{"formula": "rhombohedral K2GePoO6", "sg": "#146", "xc": "r2SCAN + SOC", "spin-splitting energy ΔE (VB) [meV]": 3, "spin-orbit-induced spin splitting in the conduction band [meV]": 0.00}
{"formula": "triclinic Li2Mo3S4", "sg": "#1", "xc": "r2SCAN + SOC", "spin-splitting energy ΔE (VB) [meV]": 3, "spin-orbit-induced spin splitting in the conduction band [meV]": 1}
{"formula": "Cs2Li2HfPo4", "sg": "C222", "xc": "r2SCAN + SOC", "spin-splitting energy ΔE (VB) [meV]": 17, "valence-band linear Rashba/Dresselhaus spin-splitting coefficient [eV Å]": 0.29, "spin-orbit-induced spin splitting in the conduction band [meV]": 13, "spin-splitting coefficient α for conduction electrons [eV Å]": 0.27}
{"formula": "Cs2Rb3F5", "sg": "C2/m", "xc": "r2SCAN + SOC", "spin-splitting energy ΔE (VB) [meV]": 0.00, "valence-band linear Rashba/Dresselhaus spin-splitting coefficient [eV Å]": 0.00, "spin-orbit-induced spin splitting in the conduction band [meV]": 0.00, "spin-splitting coefficient α for conduction electrons [eV Å]": 0.00}
{"formula": "rhombohedral K2Ta4O11", "sg": "#167", "xc": "r2SCAN + SOC", "spin-splitting energy ΔE (VB) [meV]": 0.00, "valence-band linear Rashba/Dresselhaus spin-splitting coefficient [eV Å]": 0.00, "spin-orbit-induced spin splitting in the conduction band [meV]": 0.00, "spin-splitting coefficient α for conduction electrons [eV Å]": 0.00}
{"formula": "tetragonal KMgSb", "sg": "#129", "xc": "r2SCAN + SOC", "spin-splitting energy ΔE (VB) [meV]": 0.00, "valence-band linear Rashba/Dresselhaus spin-splitting coefficient [eV Å]": 0.00, "spin-orbit-induced spin splitting in the conduction band [meV]": 0.00, "spin-splitting coefficient α for conduction electrons [eV Å]": 0.00}
{"formula": "Cs2NaAlBi2", "sg": "Ibam", "xc": "r2SCAN + SOC", "spin-splitting energy ΔE (VB) [meV]": 0.00, "valence-band linear Rashba/Dresselhaus spin-splitting coefficient [eV Å]": 0.00, "spin-orbit-induced spin splitting in the conduction band [meV]": 0.00, "spin-splitting coefficient α for conduction electrons [eV Å]": 0.00}
{"formula": "hexagonal AuF3", "sg": "#178", "xc": "r2SCAN + SOC", "spin-splitting energy ΔE (VB) [meV]": 21, "spin-orbit-induced spin splitting in the conduction band [meV]": 14, "spin-splitting coefficient α for conduction electrons [eV Å]": 0.22}
{"formula": "rhombohedral K4Ru(NO2)6", "sg": "#148", "xc": "r2SCAN + SOC", "spin-splitting energy ΔE (VB) [meV]": 0.00, "valence-band linear Rashba/Dresselhaus spin-splitting coefficient [eV Å]": 0.00, "spin-orbit-induced spin splitting in the conduction band [meV]": 0.00, "spin-splitting coefficient α for conduction electrons [eV Å]": 0.00}
{"formula": "CsAcPdO3", "sg": "C2/m", "xc": "r2SCAN + SOC", "spin-splitting energy ΔE (VB) [meV]": 0.00, "valence-band linear Rashba/Dresselhaus spin-splitting coefficient [eV Å]": 0.00, "spin-orbit-induced spin splitting in the conduction band [meV]": 0.00, "spin-splitting coefficient α for conduction electrons [eV Å]": 0.00}
{"formula": "CaHAsO4·H2O", "sg": "Pbcn", "xc": "r2SCAN + SOC", "spin-splitting energy ΔE (VB) [meV]": 0.00, "valence-band linear Rashba/Dresselhaus spin-splitting coefficient [eV Å]": 0.00, "spin-orbit-induced spin splitting in the conduction band [meV]": 0.00, "spin-splitting coefficient α for conduction electrons [eV Å]": 0.00}
{"formula": "monoclinic Ba2Cd(OH)6", "sg": "#14", "xc": "r2SCAN + SOC", "spin-splitting energy ΔE (VB) [meV]": 0.00, "valence-band linear Rashba/Dresselhaus spin-splitting coefficient [eV Å]": 0.00, "spin-orbit-induced spin splitting in the conduction band [meV]": 0.00, "spin-splitting coefficient α for conduction electrons [eV Å]": 0.00}
{"formula": "monoclinic Bi2InGaO6", "sg": "#14", "xc": "r2SCAN + SOC", "spin-splitting energy ΔE (VB) [meV]": 0.00, "valence-band linear Rashba/Dresselhaus spin-splitting coefficient [eV Å]": 0.00, "spin-orbit-induced spin splitting in the conduction band [meV]": 0.00, "spin-splitting coefficient α for conduction electrons [eV Å]": 0.00}
{"formula": "triclinic Cs3CuHf2Te10", "sg": "#2", "xc": "r2SCAN + SOC", "spin-splitting energy ΔE (VB) [meV]": 0.00, "valence-band linear Rashba/Dresselhaus spin-splitting coefficient [eV Å]": 0.00, "spin-orbit-induced spin splitting in the conduction band [meV]": 0.00, "spin-splitting coefficient α for conduction electrons [eV Å]": 0.00}
{"formula": "C16H13N3O4S2", "sg": "P-1", "xc": "r2SCAN + SOC", "spin-splitting energy ΔE (VB) [meV]": 0.00, "valence-band linear Rashba/Dresselhaus spin-splitting coefficient [eV Å]": 0.00, "spin-orbit-induced spin splitting in the conduction band [meV]": 0.00, "spin-splitting coefficient α for conduction electrons [eV Å]": 0.00}
{"formula": "C14H18N4", "sg": "Pc", "xc": "r2SCAN + SOC", "spin-splitting energy ΔE (VB) [meV]": 0.00, "spin-orbit-induced spin splitting in the conduction band [meV]": 0.00}